1. O_Si defect in the topmost plane of the Si-terminated (101̄2) surface of TaSi₂, O relaxes off the site: rev-vdW-DF2 (remark: this method missed its lab check on pure metals) substitution energy (O taken from gaseous H2O minus H2, Si returned to solid Si) -0.43 eV, segregation energy (from the like site 4.2 Å deep, negative if this site is favored) -3.02 eV
2. hydroxylated monoclinic ZrO₂(1̄11) with 4.5 bridging OH nm⁻², reaction MoO2Br2 → MoO2Br* + Br*, 1.33 nm² cell, gas at 10 Pa: transition-state theory on ωB97M-V//r²SCAN+rVV10 (remark: r2SCAN+rVV10 missed its lab check on sticking probabilities; an approximate top, which may be no true saddle; an unconfirmed saddle; includes a rearrangement of the surface; the adsorbed molecule has a nearly broken bond; with estimated vibrations) log10 of the rate constant of the reaction from the adsorbed state in s⁻¹ (250 °C) 11.6
3. amorphous Ga₂O₃, O atom (of a hydroxyl; neighbours Ga at 1.89 Å (which has 4 O), Ga at 1.99 Å (5 O); H at 0.985 Å; 0.98 Å from the defect) at interstitial H (charge +1; as a hydroxyl; nearest metals Ga at 2.4 Å, Ga at 2.5 Å, Ga at 2.8 Å, Ga at 3.3 Å and Ga at 3.3 Å): r²SCAN ΔSCF (remark: a learned potential made the glass; includes a lasting rearrangement of the glass; without the cell's charged background, about 0.2 eV higher per unit of positive charge) core-level O 1s binding-energy shift (relative to its element's mean in the defect-free film) 1.22 eV
4. amorphous In-Zn mixed oxide with a molar In-to-Zn ratio of 5:1, In atom (with a share of the trapped electrons; neighbours O at 2.12, 2.16 and 2.23 Å; nearest metal In at 2.84 Å; 2.12 Å from the defect) at an O vacancy (charge 0; the missing O was bonded to 4 In; nearest metals In at 2.1 Å, In at 2.2 Å, In at 2.6 Å, In at 2.7 Å and Zn at 3.3 Å): DFT-r2SCAN (remark: such values missed their lab check, which had only other elements; a learned potential made the glass; the structure isn't a minimum in HSE06; the sign means little, as η is near 1) quadrupole coupling C_Q of ¹¹⁵In 169 MHz, field-gradient asymmetry η 0.98